Calculated properties

RaOs2O6 (P-1) | r²SCAN | ρ 10.01 g/cc | cohesive energy 5.52 eV atom⁻¹
LiTlF2 (C2/c) | GGA-PBE | ρ 6.32 g/cc | decomposition energy (negative if stable) 38 meV atom⁻¹ | cohesive energy 3.79 eV atom⁻¹
Cs3RhF6 (C2/m) | r²SCAN | ρ 4.80 g/cc | cohesive energy 3.89 eV atom⁻¹
K3PO4 (Pmmn) | GGA-PBE | ρ 2.51 g/cc | cohesive energy 4.49 eV atom⁻¹; vs experiment: K3PO4 (Pnma): density = 2.56 g/cm³ (298 K)
AlThF7 (P21) | r²SCAN | ρ 5.16 g/cc | decomposition energy (negative if stable) 7 meV atom⁻¹ | cohesive energy 5.92 eV atom⁻¹
K2NaSb (P4/nmm) | r2SCAN+rVV10 | ρ 2.85 g/cc | decomposition energy (negative if stable) 14 meV atom⁻¹ | cohesive energy 2.01 eV atom⁻¹
TaReGe (Pnma) | GGA-PBE | ρ 14.96 g/cc | decomposition energy (negative if stable) 187 meV atom⁻¹ | cohesive energy 6.66 eV atom⁻¹ | DOS at EF 0.25 per eV per atom
La2ZnSb4 (P-4m2) | r²SCAN | ρ 6.81 g/cc | decomposition energy (negative if stable) -24 meV atom⁻¹ | cohesive energy 3.73 eV atom⁻¹ | DOS at EF 0.39 per eV per atom
Rb2Hg2PdBr8 (C2/m) | GGA-PBE | ρ 4.61 g/cc | decomposition energy (negative if stable) 1 meV atom⁻¹ | cohesive energy 2.15 eV atom⁻¹
SrSn2As2 (P-3m1) | r²SCAN | ρ 5.27 g/cc | decomposition energy (negative if stable) 38 meV atom⁻¹ | cohesive energy 3.41 eV atom⁻¹
TlBiSe2 (R3m) | r²SCAN | ρ 7.78 g/cc | decomposition energy (negative if stable) 13 meV atom⁻¹ | cohesive energy 2.85 eV atom⁻¹
LiAgIn2Se4 (I-4) | r²SCAN | ρ 5.04 g/cc | decomposition energy (negative if stable) 0 meV atom⁻¹ | cohesive energy 3.21 eV atom⁻¹